Computed values

- cubic ScAgLi2 (space group Fm-3m, No. 225): HSE (remark: doubtful: it includes the strain energy of another functional's geometry) E_form 0.07 eV/atom
- orthorhombic Au3Ge (space group Imm2, No. 44): GGA-PBEsol E_form 0.04 eV/atom